According to r2SCAN, rhombohedral Na₃SbSe₃S (R3m, No. 160) has an atomic volume of 25.8 Å^3/atom.

At the PBE level, the (11-20) surface of InGaAlN3 (P3m1) (4.9 Å film) shows a VBM depth below vacuum of 5.08 eV.

At the PBEsol level, the (001) surface plane of monoclinic PdNiGeSi (P2₁/m, No. 11) (6.0 Å film) shows a surface formation energy of 1.49 J m⁻².

According to PBEsol, the neutral O interstitial (Oᵢ) in rhombohedral ScNbC₂ (R3̄m, No. 166) (28-atom cell) has a maximum host-atom displacement of 0.139 Å.